alpha-cristobalite GeO$_{2}$, under biaxial strain of +0.8% in the (100) plane / HSE06+BSE / binding energy of the first direct exciton: 1.014 eV / index of refraction at 589 nm (excitons included): 1.738 [expt.: unstrained GeO2 (amorphous): refractive index = 1.607 (at 589 nm)]
CS$_{2}$ [No. 136], at 2 GPa / HSE06+BSE / binding energy of the first direct exciton: 1.330 eV / E$_{X}$ (lowest bright state): 2.135 eV